{"formula": "amorphous GaZnO_x (Ga/Zn = 1/2)", "case": "Zn atom (bonded to 4 O at 1.89 to 2.03 Å), pristine, quenched model 6", "xc": "LAK on r²SCAN geometries", "remark": "such values missed their lab check; a learned potential made the glass", "electric quadrupole interaction constant C_Q(⁶⁷Zn) [MHz]": 19.0}
{"formula": "Ti(CH₃)₂(ads) → Ti(CH₃)(ads) + CH₃(ads) on C54-TiSi₂(131), Si/Ti-terminated, Miller indices referred to axes a < b < c", "xc": "rev-vdW-DF2", "remark": "this method missed its lab check; the surface itself rearranges; no saddle was found on the path", "proposed-path barrier height above the adsorbed initial state [eV]": 1.20}
{"formula": "V_N–F pair near the SiO₂/GaN heterointerface on the polar faces", "case": "3.9 Å inside GaN from interface 1, SiO₂/GaN on the (0001) Ga face", "xc": "hybrid DFT (HSE06)", "remark": "one site in one model; not checked against measurements", "binding energy Eb referenced to an isolated F atom, positive for a bound state, with the defect charge unchanged at +2 [eV]": 6.21, "binding energy Eb referenced to an isolated F atom, positive for a bound state, with the defect charge unchanged at +1 [eV]": 3.96, "binding energy Eb referenced to an isolated F atom, positive for a bound state, with the defect charge unchanged at 0 [eV]": 4.53, "binding energy of F in the p-type limit (EF at the GaN VBM, free-atom reference, positive if bound) [eV]": 5.64, "Eb vs. free F atom (EF = Ev + Eg/2 in GaN, > 0 if bound) [eV]": 5.08, "binding energy relative to an isolated F atom with the Fermi level at the conduction band minimum of GaN (positive = bound) [eV]": 4.27}
{"formula": "Pt_6 cluster on 1L-MoTe₂", "case": "without surface reaction", "xc": "rev-vdW-DF2", "remark": "the same calculation in r2SCAN+rVV10 missed its lab check; rests on an intact structure that is metastable against reacting with the surface; the flat form isn't level", "relative energy of the upright or heaped isomer with respect to the flat-lying isomer [eV]": -0.61}
{"formula": "amorphous InZnO_x (In/Zn = 2/1)", "case": "O atom (bonded to 2 In and 2 Zn; 2.51 Å from the defect) at interstitial H (charge -1; as a hydroxyl; nearest metals Zn at 2.5 Å, Zn at 2.6 Å, Zn at 2.6 Å, In at 2.7 Å and In at 2.8 Å)", "xc": "LAK on r²SCAN geometries", "remark": "such values missed their lab check; a learned potential made the glass; it may ionize in a larger cell; metals trap two of the electrons, and in HSE06 such forms are almost never as stable as charge +1", "¹⁷O QCC (C_Q) [MHz]": -2.02}
{"formula": "clean nickel (111) surface", "case": "ordered monolayer of the amine C10H6F17N (R-NH2 → RNH2*, R = 1H,1H,2H,2H-perfluorodecyl)", "xc": "BEEF-vdW on rev-vdW-DF2 geometries", "remark": "not checked against measurements; a small difference, which magnifies errors", "differential reaction energy per molecule from 2.40 to 2.75 molecules/nm² (negative = favorable) [eV]": -1.0, "differential reaction energy per molecule from 2.75 to 3.21 molecules/nm² (negative = favorable) [eV]": -0.7}
{"formula": "4H-carborundum", "sg": "P6₃mc", "case": "(F_C–Oᵢ) defect complex, 4H polytype, charge 0, Cs symmetry, local vibrational mode: the only one, an asymmetric Si-O-Si stretch", "xc": "DFT (r2SCAN)", "remark": "may lie within the host's longitudinal optical band", "Δω_harm (¹⁶O → ¹⁸O at the defect O) [cm⁻¹]": -38.7}
{"formula": "m-HfO₂(010) between two Mo(110) contacts (5.6 extra O/nm²)", "case": "Mo atom (bonded to 1 Si at 2.47 Å and 12 Mo at 2.62 to 3.15 Å; bonded to the added Si; 2.3 Å into the electrode from the electrode's outer plane) at Si on Mo's site (0.4 Å into the electrode from the electrode's outer plane) in a stack", "xc": "DFT (r2SCAN)", "remark": "one small model of the interface; includes a wider rearrangement of the stack", "Bader atomic charge QB(Mo) in the electronic ground state [e]": 0.01}
{"formula": "clean Au(100) surface after uptake of 11.9 F atoms/nm²", "case": "reaction HF(g) → F(surface) + 1/2 H2(g), surface unit cell of 1.34 nm²", "xc": "rev-vdW-DF2//r²SCAN+rVV10", "remark": "r2SCAN+rVV10 missed its lab check; a rebuilt layer, which a real surface needn't reach", "integral reaction energy at this coverage, averaged from zero coverage [eV]": 1.02}
{"formula": "a-InGaZnO (In:Ga:Zn = 1:2:1)", "case": "Zn atom (neighbours O at 1.99, 1.99, 2.01 and 2.08 Å; nearest metal Ga at 2.80 Å; 2.92 Å from the defect) at interstitial H (charge +1; as a hydroxyl; nearest metals Ga at 2.5 Å, Ga at 2.5 Å, Zn at 2.9 Å, In at 3.0 Å and In at 4.0 Å)", "xc": "LAK ΔSCF on r²SCAN geometries", "remark": "not checked against measurements; a learned potential made the glass; includes a lasting rearrangement of the glass; without the cell's charged background, about 0.2 eV higher per unit of positive charge", "core-electron binding energy shift ΔCEBE of Zn 2p from the Zn mean in the defect-free film [eV]": 0.29}
{"formula": "NH₂-terminated α-cristobalite SiO₂(101) at 4.9 NH₂ nm⁻²", "case": "etch step (*O)3Si(NH2) + HF(g) → (*O)3SiF + NH3(g) (HF replacing NH2), 1.63 nm² supercell", "xc": "transition-state theory on HSE06-D3(BJ)//r²SCAN+rVV10 with a ωB97M-V cluster correction", "remark": "r2SCAN+rVV10 missed its lab check on barriers; the surface is metastable, as it has a lower form", "common logarithm of the rate in s⁻¹ per empty site for crossing the barrier from the gas at 1 Torr and 25 °C": -4.4, "common logarithm of the rate in s⁻¹ per empty site for crossing the barrier from the gas at 1 Torr and 250 °C": -1.6, "common logarithm of the rate in s⁻¹ per empty site for crossing the barrier from the gas at 1 Torr and 600 °C": -0.1, "log₁₀[k(25 °C)/s⁻¹] for reaction from the adsorbed complex": -3.7, "log₁₀[k(250 °C)/s⁻¹] for reaction from the adsorbed complex": 3.1, "log₁₀[k(600 °C)/s⁻¹] for reaction from the adsorbed complex": 6.8}
{"formula": "GaAlAs₂:S (P-4m2, 6.25% of As sites, [S] = 1.4×10²¹ cm⁻³)", "case": "ordered alloy, periodically repeated neutral dopants, lattice constants fixed at the undoped r2SCAN values, no SOC", "xc": "HSE06 on r²SCAN geometries", "remark": "this method missed its lab check; the sampled k-points may miss some valleys", "increase in the absorption threshold energy on adding the same number of electrons to the undoped host in jellium [eV]": 0.457, "Drude effective mass of the pure host with as many conduction electrons on a homogeneous positive background [m_0]": 0.354, "intraband plasma frequency of the pure host at equal electron doping with a homogeneous neutralizing background [eV]": 2.31}
{"formula": "wurtzite gallium mononitride", "sg": "P6₃mc", "case": "(Sc_Ga–Nᵢ) defect complex, charge +2, Cs symmetry, local vibrational mode: the highest of 3, mainly a stretch of N-N", "xc": "RPBE at r²SCAN's lattice", "vibrational frequency in the harmonic approximation [cm⁻¹]": 1777}
{"formula": "amorphous InGaZnO4", "case": "Zn atom (bonded to 5 O; 3.57 Å from the defect) at an O vacancy holding one H (charge -1; as H on metal; the missing O was bonded to 3 In and 1 Zn; nearest metals In at 2.1 Å, In at 2.1 Å, In at 2.4 Å, Zn at 2.4 Å and Zn at 3.0 Å)", "xc": "DFT (r2SCAN)", "remark": "not checked against measurements; a learned potential made the glass; it may ionize in a larger cell; metals trap two of the electrons, and in HSE06 such forms are almost never as stable as charge +1; without the cell's charged background, about 0.2 eV higher per unit of positive charge; with the core hole its sign may differ", "initial-state Zn 1s binding energy relative to the average for zinc in the defect-free film [eV]": 0.19, "ΔEB(Zn 1s, initial state) with respect to the same site in the defect-free cell [eV]": 0.03}
{"formula": "bare cubic TaN(100), distorted", "case": "C atom (bonded to 3 H and C; one of 6 alike) of intact adsorbed SiH2(NHtBu)2, coverage 0.65 per nm²", "xc": "r²SCAN on r²SCAN+rVV10 geometries", "remark": "the thin slab distorts; the surface is metastable, as it has a lower form", "Bader effective charge of carbon in the ground state [e]": -0.01, "spread of initial-state C 1s binding-energy shifts over like sites (maximum minus minimum) [eV]": 0.28}
{"formula": "ruthenium monosilicide", "sg": "Pm-3m", "case": "compression ∥ [110], all other σij = 0", "xc": "DFT (r2SCAN)", "remark": "run without spin, though a magnetic state lies lower at the highest stress", "transverse strain ε_[001] under an applied compressive strain of 0.8% [%]": 0.1, "transverse strain ε_[001] under an applied compressive strain of 2% [%]": 0.3, "transverse strain ε_[001] under an applied compressive strain of 4% [%]": 0.7, "transverse strain ε_[001] under an applied compressive strain of 6% [%]": 1.3, "transverse strain ε_[001] under an applied compressive strain of 8% [%]": 2.0}